Lu3ScAg4 (space group Im-3m, No. 229) / revTPSS / calculated band gap: 0.00 eV
GeSi2O6 (space group C222, No. 21), +1.2% biaxial strain in the (100) plane / DFT-PBEsol / mean atomic volume: 14.8 Å^3/atom
Nb2AlC MAX phase, -0.8% biaxial strain in the (11-20) plane / DFT-PBEsol / out-of-plane strain ε⊥ for the (11-20) orientation: 0.583 %
Sn2HfZrO6 (space group Fm-3m, No. 225), on the lattice of Sn2HfTiO6 / DFT-PBEsol / mean NN distance: 2.158 Å / average Zr-site bond length (6 nearest neighbors): 2.005 Å